compound & space group & theory & result \\
\hline
GaGeKSe3 & No. 63 & r²SCAN+rVV10 & formation energy per atom -0.8 eV per atom \\
In3SnBi4 & C2/m & r²SCAN+rVV10 & N(EF) 0.47 per eV per atom \\